gas-phase reaction CoCp(C4H6) → Co(C4H6) + Cp, C4H6: butadiene by PBE0-D3(BJ) → shortest Co–C bond distance to the departing ligand in the reactant 2.035 angstrom, longest Co-C bond length to the leaving ligand in the reactant 2.088 angstrom, sum of Wiberg-Mayer bond orders to the leaving ligand 1.22, Bader fragment charge of the leaving ligand before dissociation -0.30 e, De (frozen fragment geometries) 452 kJ mol⁻¹
gas-phase reaction TaF5(py) → TaF5 + pyridine, py: pyridine by a collision-limit estimate on CCSD(T)//PBE0-D3(BJ) (remark: not checked against measurements) → log10 k∞ (s⁻¹), upper bound, 200 °C 2.5, log10 k∞ (s⁻¹), upper bound, 300 °C 5.2, log10 k∞ (s⁻¹), upper bound, 400 °C 7.2
formation of cyclo[C(CHC)CCCHCH]* and H* from cyclo[C(CHC)CCHCHCH]* on the Ru(0001) facet by optB88-vdW//rev-vdW-DF2 (remark: the same calculation in rev-vdW-DF2 missed its lab check) → Ea from the adsorbed reactant 0.71 eV
gaseous nOctSH, name: 1-octanethiol by ωB97M-V//ωB97X-D3(BJ) (remark: not checked against measurements; the ion is at best metastable) → EA_ad (anion is a loosely bound fragment complex) -0.51 eV, anion VDE (anion is a weakly bound complex of fragments) 2.64 eV
[Zn(C3H2O4)(OH)(H2O)4]⁻ anion in water, octahedral, singlet, ligand bound by 1 carboxyl O; ligand, in any protonation state: malonate by B3LYP-D4/C-PCM with 12 explicit outer waters → average distance from zinc to the coordinated carboxyl oxygen 2.158 angstrom, mean Zn–O(hydroxo) distance 2.016 angstrom, mean Zn–O(aqua) distance 2.179 angstrom, number of hydrogen bonds donated to outer-sphere water molecules 6, count of accepted hydrogen bonds from outer-sphere water 9
silanol-terminated SiO2 (α-cristobalite, (101) face) with 4.9 single ≡Si–OH sites per nm², Sc atom (bonded to 11 C, and to O of the surface) of intact adsorbed ScCp3, adsorption density 0.61 nm⁻² by PBEsol ΔSCF on r2SCAN+rVV10 geometries (remark: its lab check passed, but had no case like this; partly dissociated, with a bond stretched by over 18%; its calibration, in a metal, may not carry over; less sure for a transition metal in a compound) → Sc 2p3/2 XPS binding energy referred to the vacuum level of the surface before adsorption and calibrated to a single measured peak 404.85 eV
gas-phase ion-pair dissociation e⁻ + CoHF → CoF⁺ + H⁻ + e⁻ by r2SCAN-D4//ωB97X-D3(BJ) (remark: not checked against measurements) → thermochemical reaction threshold ΔE(0 K) 10.97 eV
SiF2I2 adsorbed on the Si-terminated (10-11) surface of hexagonal MoSi2 by optB88-vdW//rev-vdW-DF2 (remark: the same calculation in rev-vdW-DF2 missed its lab check on binding energies) → harmonic free energy of adsorption at 10 Pa and 200 °C 0.66 eV, harmonic free energy of adsorption at 10 Pa and 300 °C 0.92 eV, harmonic free energy of adsorption at 10 Pa and 400 °C 1.17 eV
a single In adatom on hydroxylated α-Al2O3(0001), with 15.3 bridging OH per nm², unreacted with the surface by HSE06+D3(BJ)//r2SCAN+rVV10 (remark: the same calculation in r2SCAN+rVV10 missed its lab check) → atomic binding energy to the surface, referenced to the atom in vacuum (positive if bound) 1.10 eV
NiAl in Pm-3m, step along [1-10] on the (110) surface, unreconstructed, one layer high, from the vicinal (4 4 -1) surface with terraces 11.4 Å wide, second lowest-energy edge termination in PBEsol at midway chemical potentials, whose least coordinated atom is Ni with 7 neighbours, with 0.5 fewer Al atoms per period than the crystal and its terraces would have, for the Al atom with 11 neighbours within 2.98 Å by DFT (PBEsol) → outward displacement from the bulk position normal to the vicinal surface 0.16 angstrom, average bond length change relative to bulk 1.4 %
Si-containing Σ = 17 (530)[001] symmetrical tilt boundary in BCC Mo, substitutional (Mo replaced), solute loading 1.15 atoms per nm² by r2SCAN + Landauer transport (remark: this method missed its lab check on pure metals' clean boundaries; the solute changed the boundary's structure; may not be converged) → excess specific resistance relative to the clean boundary 0.007 fΩ m², specific resistance (resistance × area) 0.868 fΩ m², average probability of electron reflection 50.9 %, Landauer conductance per unit cross-sectional area 0.5872 ×10¹⁵ S/m²
metal-ferroelectric-metal stack of (001)-oriented Pca2_1 ZrO2 and Si-terminated NiSi2(001) at zero bias, monodomain ferroelectric 8 cation layers thick, NiSi2 (CaF2 structure) constrained to its in-plane lattice, abrupt interfaces, polarization with respect to Fm-3m fluorite by r2SCAN+rVV10 (remark: not checked against measurements; the electrode is strained by up to 5.8%; an electrode reconstructed) → out-of-plane polarisation at the film centre normalised to the bulk value 99 %